Calculated properties

With r²SCAN+rVV10, we obtain for the reaction Cl* + H* → HCl(g) (recombinative desorption) at neighbouring atoms of two dimers in one row (Si-Cl and Si-H) on Si(001) 2×1 surface without co-adsorbates (2.36 nm² cell) a zero-point correction to the reaction energy (to the separated products) of -0.08 eV.
Calculations on the ligand transfer F* + NbCl5 → Cl* + NbFCl4, which hands Cl to a top Hf atom (originally bonded to 5 F and 1 O) on non-crystalline HfO2 with 6.7 F atoms per square nanometre (1.19 nm² cell) with r²SCAN+rVV10 (remark: one patch of a glass that a learned potential made; the ligand ends on another atom; the surface is metastable, as it has a lower form) yield a zero-point correction to the reaction energy (from the separated reactants to the separated products) of 0.00 eV.
Calculations on the reaction SiHCl(g) → SiHCl* (addition to dangling bonds; the Si atom bridges the two sites) at the two atoms of one dimer (bare Ge and bare Ge) on bare Si(001)-2×1 surface (2.36 nm² cell) with r²SCAN+rVV10 yield a zero-point correction to the reaction energy (from the separated reactants to the product) of 0.10 eV.
Calculations on the reaction BH3(g) → BH2* + H* (dissociative adsorption; BH2 goes to the C atom and H to the Si atom) at two bonded surface atoms (bare Si and bare C) on otherwise H-passivated 4H-SiC(11-20) (1.07 nm² cell) with r²SCAN+rVV10 yield a zero-point correction to the reaction energy (from the separated reactants to the product) of 0.15 eV.
With r²SCAN+rVV10, we obtain for the reaction O-Zr(C5H5)(NMe2)2* + O → O-Zr(C5H5)(NMe2)(NMeCH2)* + OH (hydrogen abstraction by a radical; following O-H* + ZrCp(NMe2)3 → O-Zr(C5H5)(NMe2)2* + HNMe2; the grafted Zr is bonded to two O of the surface) on hydroxylated ZrO2 (monoclinic) (-111), 4.5 bridging OH/nm^2 (1.33 nm² cell) a zero-point correction to the reaction energy (from the separated reactants to the separated products) of -0.12 eV.
With r²SCAN+rVV10, we obtain for the etch step (*N)2SiF2 + HF(g) → (*N)SiF3 + *NH (HF breaking the Si-N back bond; once the site has reacted with 1 HF; the site also has a dative bond to *NH2) on F/NH-terminated β-Si3N4(0001) (6.0 F/nm², 6.0 NH/nm²) (1.50 nm² cell) (remark: other bonds change too) a zero-point correction to the reaction energy (from the separated reactants to the product) of 0.09 eV.
Calculations on the reaction O-H* + Hf(NEtMe)4 → O-Hf(NEtMe)3* + HNEtMe (first ligand exchange) on hydroxyl-terminated α-Al2O3(0001), 15.3 bridging OH per nm² (1.37 nm² cell) with r²SCAN+rVV10 (remark: other bonds change too) yield a zero-point correction to the reaction energy (from the separated reactants to the separated products) of 0.00 eV.